Relaxed structures from a DFT study of interstitial H near the interface of amorphous Al2O3 on ZnO(11-20)

They can include metastable forms and reference structures, such as a clean host or a free molecule. Learned potentials proposed many of the starting structures, and made any amorphous part.

A periodic cell (Al50HO139Zn64, charge -1), relaxed in r2SCAN:
254
Lattice="11.2082 0 0 0 10.4233 0 0 0 24.4161" pbc="T T T"
Zn 7.538 2.748 0.27
O 3.947 7.198 0.507
O 9.705 1.775 0.592
O 7.555 4.69 0.627
Zn 3.832 5.204 0.635
O 7.581 10.103 0.574
Zn 9.572 10.243 0.595
O 2.003 9.856 0.739
Zn 1.902 2.666 0.823
O 1.882 4.648 0.756
O 9.482 7.318 0.839
Zn 2.001 7.946 0.78
Zn 7.651 7.989 0.831
O 3.811 2.113 0.855
Zn 3.744 0.108 0.957
Zn 9.312 5.297 0.972
O 6.764 2.13 2.146
Zn 6.663 5.24 2.229
Zn 6.755 0.172 2.3
Zn 10.378 2.549 2.268
O 4.758 4.677 2.27
O 6.702 7.233 2.34
Zn 4.847 7.833 2.262
O 4.911 9.823 2.309
O 10.413 9.793 2.315
Zn 1.062 10.417 2.328
O 1.064 1.98 2.383
Zn 4.918 2.717 2.409
O 10.432 4.544 2.354
O 1.148 7.209 2.422
Zn 10.502 7.842 2.439
Zn 1.055 5.26 2.482
Zn 7.643 2.641 3.846
Zn 9.506 -0.001 3.937
O 3.942 1.974 3.932
O 9.498 1.974 3.918
O 7.609 4.611 3.878
O 3.938 7.214 3.892
O 2.07 9.814 3.934
O 7.643 9.803 3.863
Zn 2.063 2.577 3.985
O 2.057 4.555 3.987
Zn 3.904 5.239 3.957
Zn 9.484 5.176 4
O 9.508 7.154 3.979
Zn 2.078 7.845 4.029
Zn 7.646 7.817 3.963
Zn 3.943 10.415 3.95
O 6.747 1.954 5.484
Zn 10.462 2.561 5.537
O 4.854 4.56 5.54
Zn 6.725 5.186 5.532
Zn 4.868 7.782 5.549
O 10.475 9.743 5.513
O 4.885 9.758 5.532
Zn 6.746 10.398 5.518
O 1.124 1.941 5.589
Zn 4.879 2.582 5.56
O 10.465 4.535 5.573
Zn 1.124 5.164 5.619
O 1.134 7.142 5.606
O 6.732 7.162 5.576
Zn 10.471 7.763 5.585
Zn 1.127 10.39 5.558
Zn 7.689 2.537 7.114
O 7.677 4.513 7.128
O 7.693 9.733 7.123
Zn 9.56 10.35 7.126
Zn 3.932 10.365 7.133
O 3.947 1.919 7.164
O 9.56 1.902 7.178
Zn 2.078 2.541 7.202
O 2.072 4.516 7.219
Zn 9.544 5.137 7.208
Zn 3.936 5.15 7.177
O 3.943 7.126 7.17
O 9.543 7.114 7.198
Zn 2.075 7.75 7.223
Zn 7.678 7.754 7.192
O 2.071 9.727 7.155
Zn 6.747 5.14 8.728
O 4.88 9.699 8.73
Zn 6.724 10.329 8.719
O 6.778 1.883 8.76
Zn 4.912 2.538 8.753
Zn 10.524 2.533 8.762
O 4.879 4.512 8.804
O 10.494 4.497 8.83
Zn 1.16 5.113 8.849
O 6.763 7.112 8.839
Zn 4.89 7.725 8.779
Zn 10.506 7.697 8.791
O 10.509 9.684 8.774
Zn 1.159 10.356 8.763
O 1.177 1.906 8.863
O 1.168 7.093 8.868
Zn 9.4 10.403 10.137
Zn 7.708 2.531 10.341
O 7.682 4.495 10.333
O 2.114 9.664 10.338
O 7.667 9.651 10.342
Zn 3.979 10.348 10.319
O 4.014 1.906 10.395
O 9.599 1.866 10.43
Zn 2.15 2.536 10.45
Zn 3.964 5.117 10.416
O 9.577 7.042 10.415
O 4.014 7.094 10.445
Zn 2.14 7.689 10.445
O 2.087 4.513 10.495
Zn 9.57 5.03 10.472
Zn 7.705 7.674 10.453
O 4.947 9.728 11.93
O 6.816 1.827 12.024
Zn 10.639 2.345 12.023
Zn 4.903 2.473 12.05
Zn 6.83 5.09 12
Zn 10.527 7.451 12.025
Zn 1.422 10.325 11.999
O 10.542 4.333 12.11
O 4.925 4.495 12.109
Zn 4.915 7.727 12.073
Zn 6.843 10.221 12.053
O 1.33 1.814 12.165
Zn 1.193 5.041 12.192
O 1.279 7.086 12.229
O 6.782 7.068 12.252
O 10.788 9.374 12.582
O 8.025 4.142 13.167
O 8.104 9.273 13.195
O 2.676 9.387 13.227
O 9.294 6.527 13.286
H 0.17 9.204 13.336
O 9.306 1.538 13.449
O 3.745 1.601 13.39
Al 7.756 2.45 13.414
O 3.78 6.784 13.448
O 2.476 4.194 13.454
Al 4.17 10.309 13.501
Al 4.038 5.029 13.589
Al 7.887 7.562 13.617
Al 2.286 7.725 13.6
Al 9.685 4.812 13.68
Al 2.203 2.404 13.807
Al 9.471 9.939 14.13
O 0.578 2.866 14.397
O 0.195 5.557 14.413
O 5.528 9.978 14.485
O 11.024 0.254 14.733
O 6.727 2.031 14.785
Al 10.382 1.964 14.888
O 4.926 4.287 14.911
O 1.218 8.147 15.03
O 9.532 3.715 15.134
O 9.738 8.344 15.052
Al 10.979 7.082 15.181
Al 1.299 4.38 15.306
O 7.414 7.24 15.293
Al 6.736 0.32 15.413
O 8.493 0.102 15.588
O 2.417 0.39 15.721
O 2.539 3.001 15.779
O 2.727 5.578 15.787
Al 0.982 9.873 15.776
Al 6.117 3.23 15.934
Al 3.768 4.191 16.308
O 6.87 4.826 16.385
O 4.906 7.736 16.354
Al 6.228 6.503 16.46
Al 8.76 7.62 16.503
O 10.173 1.846 16.671
O 10.233 6.578 16.711
Al 10.059 3.598 16.815
Al 3.15 1.524 16.873
O 0.432 4.379 16.927
O 4.643 2.721 16.971
Al 3.429 6.781 17.031
O 6.293 0.035 17.087
Al 9.479 0.202 17.137
O 7.233 2.605 17.319
O 11.162 9.798 17.28
O 4.604 5.436 17.495
O 8.841 8.913 17.741
Al 5.007 9.138 17.652
O 1.724 6.903 17.766
O 7.354 6.928 17.804
O 3.899 0.076 17.873
Al 7.47 4.263 17.917
Al 0.201 5.951 18.021
O 9.198 4.368 18.174
Al 6.989 1.177 18.286
O 2.146 1.652 18.445
O 3.906 7.907 18.495
O 8.663 0.767 18.677
O 2.803 4.213 18.859
Al 7.638 8.286 18.906
Al 11.087 9.052 18.895
Al 4.536 4.521 19.046
Al 1.329 3.106 19.115
Al 2.808 0.191 19.231
O 6.302 4.174 19.243
O 10.685 7.326 19.166
Al 2.369 7.711 19.207
O 6.146 9.213 19.188
O 10.883 2.412 19.437
O 0.388 4.781 19.429
O 1.624 9.287 19.372
Al 9.976 3.969 19.795
O 6.262 1.516 19.962
Al 9.682 1.288 20.13
O 10.376 9.971 20.232
O 8.634 2.803 20.332
O 2.19 6.666 20.519
O 8.147 7.782 20.504
Al 5.692 10.314 20.515
Al 6.969 3.152 20.589
Al 2.36 4.845 20.698
Al 9.781 6.984 20.686
O 3.896 10.359 20.69
O 4.224 4.764 20.785
O 1.818 3.083 20.873
O 9.462 5.252 20.932
O 6.874 4.429 21.83
O 11.041 7.64 21.788
O 6.658 9.696 21.854
O 1.376 0.226 22.047
O 10.132 1.208 21.997
Al 10.885 9.973 21.986
Al 5.288 5.129 22.132
O 5.456 6.889 22.141
Al 7.107 7.828 22.131
Al 1.658 2.03 22.222
Al 1.605 7.113 22.179
O 1.851 5.29 22.386
Al 3.119 10.155 22.384
O 2.925 8.312 22.542
Al 8.647 4.976 22.56
O 3.299 1.623 22.746
O 8.496 6.837 22.771
O 8.769 3.31 23.099
Al 10.122 2.311 23.386
Al 4.582 7.965 23.417
O 0.67 2.858 23.485
O 4.62 4.209 23.506
O 10.183 9.248 23.45
O 6.133 1.615 23.596
O 10.295 5.338 23.6
Al 10.244 7.388 23.569
O 4.525 9.847 23.571
Al 6.369 10.205 23.618
Al 4.566 2.434 23.684
Al 0.839 5.063 23.778
O 6.397 8.282 23.815
O 0.881 6.995 23.93

A periodic cell (Al50HO139Zn64, charge +1), relaxed in HSE06:
254
Lattice="11.2082 0 0 0 10.4233 0 0 0 24.4161" pbc="T T T"
Zn 7.496 2.767 0.203
O 7.587 4.761 0.503
O 3.929 7.208 0.489
O 7.562 10.106 0.518
O 9.801 1.786 0.567
Zn 3.817 5.203 0.57
Zn 9.573 10.273 0.585
Zn 1.857 2.654 0.715
O 1.854 4.655 0.708
O 3.779 2.119 0.778
O 9.473 7.356 0.822
Zn 1.984 7.951 0.753
Zn 7.629 8.007 0.768
O 1.999 9.847 0.8
Zn 3.739 0.111 0.891
Zn 9.343 5.332 0.993
O 6.759 2.161 2.115
Zn 6.671 5.258 2.145
Zn 6.745 0.187 2.245
O 4.766 4.689 2.218
Zn 4.841 7.857 2.226
Zn 1.049 0.023 2.344
O 1.084 2.015 2.348
Zn 10.391 2.561 2.263
Zn 4.886 2.717 2.33
O 6.701 7.253 2.305
O 10.393 9.824 2.34
O 4.892 9.853 2.294
O 10.419 4.564 2.388
Zn 1.058 5.264 2.438
O 1.125 7.217 2.417
Zn 10.488 7.873 2.431
Zn 7.636 2.665 3.819
O 7.596 4.643 3.842
Zn 3.932 0.01 3.937
O 3.95 2.001 3.903
O 9.494 2.003 3.92
Zn 2.066 2.604 3.946
Zn 3.919 5.256 3.911
O 3.939 7.238 3.881
Zn 7.63 7.844 3.933
O 7.618 9.839 3.852
Zn 9.49 0.021 3.961
O 2.061 4.588 3.967
Zn 9.475 5.208 4.018
O 9.499 7.19 3.991
Zn 2.069 7.863 4.002
O 2.055 9.836 3.968
Zn 6.733 0 5.516
O 6.748 1.988 5.48
Zn 4.875 2.607 5.534
Zn 10.458 2.584 5.543
O 4.852 4.591 5.525
Zn 6.727 5.209 5.517
Zn 4.862 7.81 5.539
O 4.865 9.791 5.547
O 1.124 1.973 5.561
O 10.456 4.568 5.598
Zn 1.122 5.197 5.592
O 1.128 7.179 5.604
O 6.73 7.19 5.567
Zn 10.46 7.801 5.596
O 10.447 9.786 5.568
Zn 1.112 10.414 5.585
Zn 7.685 2.564 7.116
O 7.667 4.548 7.138
O 7.666 9.755 7.131
O 3.954 1.949 7.152
O 9.552 1.935 7.184
Zn 2.077 2.569 7.173
O 2.075 4.55 7.194
Zn 3.946 5.176 7.175
Zn 9.544 5.155 7.248
O 9.54 7.139 7.214
O 3.948 7.16 7.177
Zn 2.073 7.781 7.221
Zn 7.671 7.771 7.194
O 2.062 9.761 7.191
Zn 3.932 10.386 7.172
Zn 9.537 10.374 7.216
O 1.167 1.919 8.803
O 6.785 1.909 8.767
Zn 4.919 2.547 8.754
Zn 10.497 2.515 8.807
O 4.896 4.53 8.799
Zn 1.139 5.139 8.819
Zn 6.776 5.138 8.788
O 6.761 7.12 8.849
Zn 10.489 7.74 8.82
Zn 4.891 7.756 8.8
O 4.871 9.737 8.789
O 10.472 9.722 8.841
Zn 6.747 10.345 8.764
Zn 1.133 10.357 8.82
O 10.48 4.499 8.873
O 1.157 7.123 8.857
O 4.018 1.912 10.381
Zn 2.148 2.548 10.382
Zn 7.749 2.484 10.362
O 2.091 4.537 10.426
O 7.724 4.464 10.385
Zn 3.973 5.121 10.421
O 3.999 7.105 10.449
O 9.575 7.051 10.427
O 2.063 9.682 10.411
O 7.691 9.676 10.354
Zn 3.92 10.342 10.401
O 9.608 1.83 10.454
Zn 2.122 7.717 10.452
Zn 7.713 7.7 10.462
Zn 9.574 10.252 10.52
Zn 9.603 5.06 10.563
O 1.309 1.765 12.004
Zn 10.629 2.365 12.041
Zn 4.89 2.48 12.043
O 4.917 9.708 12.017
Zn 6.806 10.213 12.033
O 6.809 1.846 12.072
O 4.992 4.507 12.11
Zn 6.918 5.038 12.082
Zn 10.486 7.588 12.08
Zn 4.9 7.701 12.102
Zn 1.169 10.211 12.123
O 10.586 4.337 12.211
Zn 1.204 5.074 12.169
O 1.211 7.112 12.227
O 10.479 9.582 12.196
O 6.771 7.012 12.251
O 2.538 4.102 13.182
O 9.334 6.463 13.228
O 8.008 9.202 13.17
O 8.104 4.137 13.335
O 2.603 9.4 13.265
O 9.267 1.507 13.44
O 3.72 1.6 13.367
O 3.693 6.782 13.425
Al 2.161 2.41 13.525
Al 7.752 2.456 13.461
Al 3.975 5.027 13.511
Al 7.928 7.482 13.569
Al 2.203 7.741 13.594
Al 4.099 10.312 13.566
Al 9.79 4.828 13.831
Al 9.488 9.962 13.85
O 0.576 2.56 14.281
O 11.032 0.118 14.609
O 0.425 5.353 14.697
H 10.721 8.07 14.703
O 5.404 10.079 14.652
O 9.809 8.373 14.819
Al 10.339 1.77 14.908
O 6.722 2.135 14.865
O 4.708 4.465 14.974
O 1.249 8.07 15.121
O 9.814 3.607 15.296
O 7.623 7.089 15.285
O 8.468 0.032 15.45
Al 6.731 0.4 15.428
Al 0.737 3.803 15.534
O 2.349 0.363 15.782
Al 5.882 3.397 15.778
Al 0.932 9.823 15.771
O 2.387 3.105 15.854
O 2.714 5.948 15.987
Al 0.926 6.53 16.014
Al 9.067 7.569 16.239
O 6.909 4.719 16.324
O 5.32 7.838 16.405
Al 3.5 4.311 16.527
Al 6.442 6.429 16.457
O 10.351 6.481 16.634
O 10.181 1.554 16.655
Al 3.109 1.555 16.846
O 4.626 2.78 16.899
Al 3.871 6.924 16.89
O 6.395 0.301 17.139
Al 9.363 10.393 17.065
Al 9.748 3.192 17.172
O 11.012 9.548 17.228
O 0.301 3.917 17.261
O 4.74 5.508 17.485
O 8.578 8.7 17.5
O 7.916 2.815 17.56
Al 5.122 9.328 17.555
O 3.961 0.177 17.841
O 1.224 6.823 17.81
Al 7.534 4.591 18.002
O 7.314 6.483 18.021
O 3.668 8.048 18.17
Al 7.206 1.375 18.305
Al 10.906 5.881 18.281
O 2.071 1.598 18.38
O 2.848 4.173 18.419
O 9.34 4.66 18.36
O 8.718 0.558 18.679
Al 1.237 3.141 18.831
Al 7.568 8.055 18.826
Al 11.035 8.964 18.928
Al 4.531 4.482 18.968
Al 2.228 7.631 19
Al 2.778 0.145 19.137
O 6.1 9.078 19.074
O 6.272 4.083 19.198
O 10.771 2.446 19.3
O 10.326 7.329 19.264
O 1.573 9.239 19.276
O 0.42 4.814 19.62
O 6.32 1.486 19.908
Al 9.967 3.952 19.955
Al 9.7 1.236 20.094
O 10.403 9.951 20.247
O 8.627 2.741 20.349
O 2.181 6.71 20.42
Al 5.699 10.27 20.373
O 7.968 7.734 20.496
Al 6.96 3.127 20.573
O 4.075 4.762 20.648
Al 2.144 4.875 20.611
O 3.897 10.316 20.583
O 1.825 3.068 20.663
Al 9.573 6.981 20.882
O 9.402 5.21 21.059
O 6.781 4.389 21.812
O 11.006 7.642 21.787
O 6.58 9.683 21.788
O 1.404 0.237 21.968
O 10.183 1.232 21.952
Al 5.17 5.103 22.011
Al 10.92 9.993 21.978
Al 1.683 2.055 22.059
O 5.387 6.858 22.118
Al 1.579 7.145 22.097
Al 7.012 7.823 22.084
O 1.767 5.324 22.304
Al 3.138 10.159 22.272
O 2.901 8.32 22.501
O 3.314 1.634 22.618
Al 8.576 4.962 22.678
O 8.517 6.898 22.704
O 8.751 3.266 23.095
Al 10.156 2.318 23.349
O 0.708 2.862 23.373
O 4.539 4.208 23.421
Al 4.534 7.963 23.377
O 10.236 9.288 23.459
O 4.493 9.854 23.527
Al 6.335 10.21 23.548
O 6.104 1.62 23.573
Al 4.534 2.434 23.603
O 10.271 5.339 23.638
Al 10.273 7.437 23.574
Al 0.822 5.106 23.737
O 6.357 8.281 23.763
O 0.881 7.006 23.9

A periodic cell (Al50HO139Zn64, net moment 1 μB), relaxed in HSE06:
254
Lattice="11.2082 0 0 0 10.4233 0 0 0 24.4161" pbc="T T T"
Zn 7.529 2.716 0.25
O 3.949 7.175 0.504
O 9.68 1.752 0.58
Zn 3.841 5.171 0.606
O 7.56 10.055 0.577
Zn 9.554 10.218 0.58
O 1.869 4.641 0.742
O 7.559 4.616 0.716
O 3.784 2.096 0.832
Zn 1.864 2.637 0.78
O 9.476 7.298 0.821
Zn 1.998 7.929 0.763
Zn 7.633 7.934 0.801
O 2.006 9.827 0.813
Zn 3.75 0.086 0.916
Zn 9.317 5.262 0.915
O 6.722 2.093 2.199
Zn 6.731 0.139 2.29
Zn 10.353 2.537 2.255
O 4.733 4.663 2.282
Zn 6.644 5.216 2.263
O 6.691 7.219 2.348
Zn 4.835 7.823 2.253
O 4.875 9.814 2.329
O 10.387 9.789 2.335
O 1.047 1.987 2.384
Zn 4.88 2.694 2.388
O 10.411 4.539 2.359
O 1.13 7.197 2.424
Zn 10.483 7.832 2.414
Zn 1.039 10.419 2.352
Zn 1.04 5.243 2.461
O 3.912 1.984 3.947
O 9.483 1.977 3.929
Zn 7.62 2.635 3.858
O 7.593 4.61 3.926
O 3.923 7.222 3.907
O 7.618 9.806 3.892
Zn 2.031 2.586 3.984
O 2.028 4.569 4
Zn 3.88 5.242 3.956
Zn 9.469 5.181 3.991
O 9.499 7.165 3.986
Zn 2.055 7.849 4.018
Zn 7.631 7.818 3.965
O 2.033 9.821 3.984
Zn 3.91 10.42 3.957
Zn 9.486 10.42 3.959
O 6.721 1.973 5.516
Zn 6.719 10.413 5.537
O 1.103 1.962 5.607
Zn 4.852 2.598 5.568
Zn 10.436 2.571 5.551
O 4.826 4.582 5.559
O 10.44 4.553 5.585
Zn 1.097 5.184 5.628
Zn 6.7 5.203 5.559
O 1.12 7.168 5.62
O 6.717 7.183 5.596
Zn 4.853 7.808 5.556
Zn 10.452 7.788 5.588
O 4.848 9.785 5.56
O 10.433 9.772 5.575
Zn 1.092 10.406 5.602
Zn 7.666 2.567 7.141
O 7.651 9.752 7.147
O 9.53 1.92 7.187
O 3.927 1.952 7.182
Zn 2.053 2.567 7.225
O 2.049 4.546 7.229
O 7.649 4.549 7.159
Zn 3.912 5.181 7.199
Zn 9.526 5.152 7.229
O 9.528 7.136 7.201
O 3.945 7.162 7.19
Zn 2.072 7.777 7.235
Zn 7.661 7.774 7.22
O 2.041 9.758 7.204
Zn 3.908 10.392 7.176
Zn 9.52 10.362 7.228
O 6.75 1.929 8.773
Zn 10.485 2.497 8.806
Zn 4.886 2.568 8.789
O 10.475 4.471 8.818
O 4.852 4.55 8.82
Zn 6.729 5.16 8.782
Zn 10.508 7.734 8.792
Zn 4.882 7.768 8.821
O 4.851 9.744 8.776
Zn 1.113 10.364 8.834
Zn 6.717 10.372 8.764
O 1.161 1.922 8.869
Zn 1.123 5.127 8.873
O 1.167 7.113 8.862
O 6.764 7.146 8.888
O 10.457 9.715 8.854
O 7.667 4.47 10.344
O 7.668 9.742 10.346
O 9.593 1.831 10.448
O 3.991 1.93 10.409
Zn 7.723 2.49 10.379
Zn 3.918 5.136 10.45
O 9.629 6.978 10.362
O 3.964 7.117 10.44
O 2.043 9.705 10.417
Zn 3.897 10.366 10.381
Zn 2.117 2.535 10.495
O 2.046 4.528 10.504
Zn 9.557 5.01 10.485
Zn 2.092 7.738 10.476
Zn 7.772 7.727 10.465
Zn 9.572 10.263 10.548
H 8.601 8.537 11.927
O 4.907 9.72 11.946
Zn 10.633 2.35 12.034
Zn 6.806 5.066 12.024
Zn 6.776 10.245 12.044
O 6.793 1.834 12.056
Zn 4.878 2.489 12.089
O 10.53 4.324 12.094
O 4.893 4.505 12.102
Zn 10.435 7.597 12.053
Zn 4.871 7.722 12.092
O 1.311 1.784 12.156
Zn 1.155 5.084 12.237
O 1.199 7.153 12.239
O 10.52 9.614 12.237
Zn 1.202 10.234 12.161
O 6.695 7.024 12.316
O 8.022 4.109 13.141
O 8.025 9.272 13.239
O 2.655 9.398 13.232
O 9.234 6.484 13.254
O 9.303 1.519 13.441
O 3.725 1.594 13.392
Al 7.76 2.435 13.447
O 2.467 4.163 13.407
O 3.725 6.767 13.417
Al 4.14 10.311 13.531
Al 4.001 5.017 13.609
Al 7.847 7.518 13.613
Al 2.266 7.746 13.589
Al 9.668 4.795 13.66
Al 2.178 2.393 13.765
Al 9.596 9.952 13.938
O 0.571 2.864 14.376
O 0.217 5.531 14.358
O 5.521 9.986 14.487
O 11.094 0.264 14.641
O 6.782 2.001 14.834
O 9.91 8.342 14.847
Al 10.392 1.948 14.869
O 4.915 4.215 14.87
O 9.52 3.692 15.096
Al 11.112 7.059 15.137
O 1.331 8.11 15.09
Al 1.283 4.34 15.309
Al 6.776 0.274 15.403
O 7.508 7.319 15.359
O 8.542 10.393 15.529
O 2.42 0.354 15.746
O 2.739 5.541 15.722
Al 0.983 9.845 15.728
O 2.514 2.979 15.788
Al 6.15 3.221 15.965
Al 3.777 4.148 16.27
O 6.861 4.853 16.269
O 4.969 7.705 16.344
Al 8.962 7.798 16.293
Al 6.293 6.519 16.452
O 10.133 1.821 16.629
O 10.29 6.652 16.64
Al 9.972 3.576 16.799
Al 3.156 1.506 16.869
O 4.647 2.688 16.95
O 0.359 4.37 16.883
Al 3.436 6.739 16.99
O 6.333 0.076 17.086
Al 9.446 0.188 17.097
O 11.081 9.732 17.221
O 7.269 2.746 17.365
O 4.546 5.373 17.48
Al 5.017 9.127 17.628
O 1.723 6.822 17.732
O 8.697 8.794 17.694
O 3.936 0.073 17.861
Al 7.42 4.568 17.926
Al 0.179 5.914 17.982
O 7.196 6.577 18.018
Al 7.024 1.262 18.24
O 9.187 4.433 18.154
O 2.151 1.613 18.449
O 3.861 7.903 18.41
O 8.674 0.738 18.631
O 2.773 4.166 18.885
Al 7.576 8.085 18.879
Al 11.095 9.04 18.87
Al 4.5 4.489 19.039
Al 1.321 3.063 19.119
O 10.684 7.317 19.128
Al 2.345 7.665 19.148
O 6.131 9.095 19.147
Al 2.828 0.147 19.197
O 6.255 4.168 19.24
O 1.625 9.258 19.309
O 10.865 2.398 19.377
O 0.381 4.76 19.407
Al 9.966 3.957 19.745
O 6.288 1.475 19.925
Al 9.684 1.273 20.089
O 10.385 9.96 20.204
O 8.643 2.784 20.312
Al 5.72 10.257 20.441
Al 6.97 3.134 20.518
O 2.18 6.654 20.49
O 8.149 7.732 20.5
Al 9.796 6.963 20.643
Al 2.329 4.82 20.675
O 3.917 10.312 20.653
O 4.191 4.74 20.783
O 1.766 3.058 20.887
O 9.467 5.238 20.901
O 6.876 4.377 21.805
O 11.03 7.624 21.767
O 6.639 9.652 21.827
O 1.386 0.172 22.028
O 10.143 1.192 21.973
Al 10.88 9.952 21.96
Al 5.287 5.081 22.099
O 5.459 6.84 22.142
Al 1.604 7.107 22.139
Al 7.099 7.785 22.107
Al 1.651 1.974 22.207
Al 3.142 10.119 22.33
O 1.839 5.29 22.368
Al 8.648 4.948 22.494
O 2.936 8.283 22.527
O 3.305 1.579 22.715
O 8.473 6.789 22.779
O 8.793 3.316 23.111
Al 10.126 2.283 23.37
Al 4.58 7.929 23.395
O 10.171 9.231 23.43
O 0.682 2.758 23.501
O 4.632 4.17 23.494
Al 10.228 7.37 23.538
O 6.127 1.574 23.626
O 10.313 5.333 23.584
O 4.519 9.814 23.562
Al 6.363 10.164 23.592
Al 4.559 2.395 23.662
Al 0.852 5.117 23.772
O 6.39 8.253 23.792
O 0.879 7.007 23.907
